RPBE predicts that the Nb adatom on Al-terminated D022 Al3Nb(101) (ideal cut, lowest-energy termination) (remark: the same calculation in r2SCAN missed its lab check on pure metals' adatoms; its lowest form is Nb on Al's site plus Al adatom; this ideal face wouldn't be stable in equilibrium) has a hopping barrier along [010] of 1.54 eV, an E_f + Em, diffusion ∥ [010], stoichiometric, 300 °C of 2.23 eV, a migration barrier along [010] relative to the lowest metastable state on the path of 0.75 eV and a transition-state energy relative to the unreconstructed defect for migration along [010] of 0.65 eV.
r2SCAN meta-GGA gives the Hf adatom on the Al-terminated D0_22-Al₃Hf(101) surface (unreconstructed surface, lowest-energy termination) (remark: this method missed its lab check on pure metals' adatoms; its lowest form is Hf on Al's site plus Al adatom; may include the magnetism of the slab's underside; uses lower magnetic states in which it wasn't relaxed) a hopping barrier along [010] of 0.84 eV, an E_f + Em, diffusion ∥ [010], stoichiometric, 300 °C of 2.29 eV and a migration barrier along [010] relative to the lowest metastable state on the path of 0.35 eV.
r2SCAN meta-GGA predicts that diffusion of the Al self-interstitial along the metastable form of the coincidence interface of Al-terminated θ-CuAl2(001) with Ta-terminated WC-type TaN(0001) (3:15 lattice match, 15° rotation, strains of 0.1% and -3.7% in TaN) (remark: this method missed its lab check; an idealized interface; the defect's lowest form includes an antisite, and might come apart; the clean interface may be only metastable) has a migration barrier Em, [010] direction of 1.26 eV, a migration barrier Em, [-100] direction of 1.26 eV, a lowest-direction migration energy relative to bulk of 0.37 eV and a migration barrier in the easiest direction minus the bulk's, plus the segregation energy of -1.42 eV.
r2SCAN meta-GGA gives the Mo adatom on the bcc Mo(110) surface (ideal truncation of the bulk crystal) (remark: this method missed its lab check) a hopping barrier along [001] of 0.58 eV, a Q (E_form + E_mig, diffusion ∥ [001]) of 1.76 eV, a hopping barrier across [001] of 0.58 eV and an activation energy for diffusion perpendicular to [001] (sum of formation and migration energies) of 1.76 eV.
r2SCAN meta-GGA predicts that helium interstitial migration in 4H-silicon carbide (space group P6₃mc) (path: the lowest for long-range travel within one plane, charge 0) (remark: not checked against measurements) has a diffusion barrier of 2.16 eV.
RPBE predicts that diffusion of the Ti self-interstitial along the coincidence interface of C54 TiSi2(001) with Ru(0001) (matched at 1:3 surface cells, rotated by 29.9°, Ru strained by 2% and 1.4%, with a the shortest axis and c the longest) (remark: the same calculation in r2SCAN missed its lab check; an idealized interface; metastable, as the host can rebuild around the defect; the defect's lowest form includes an antisite, and might come apart; a path might leave an antisite behind) has a migration barrier Em, [110] direction of 1.76 eV, an in-plane migration barrier perpendicular to [110] of 1.76 eV, a lowest-direction migration energy relative to bulk of 0.81 eV and a migration barrier in the easiest direction minus the bulk's, plus the segregation energy of 0.27 eV.
DFT (PBEsol) gives aluminum–titanium divacancy in Al₃Ti (titanium trialuminide) (space group I4/mmm) (D0_22 structure) (remark: the same calculation in r2SCAN missed its lab check on diffusion in compounds) an activation energy for migration within the ab plane of 1.33 eV and an activation energy for diffusion in the basal plane (formation + migration), stoichiometric crystal at 300 °C of 4.81 eV.
optB86b-vdW on r2SCAN geometries predicts that platinum interstitial migration in ZrN (zirconium nitride) (space group Fm-3m) (remark: not checked against measurements) has a migration barrier in all three dimensions of 1.83 eV, a formation energy of the highest transition state for Pt migration, referenced to bulk Pt of 10.13 eV, an energy cost of the true interstitial over the most stable form, where it replaces a host atom on its site of 1.32 eV and an Em for the direct interstitial mechanism, solute never residing on a host site of 0.51 eV.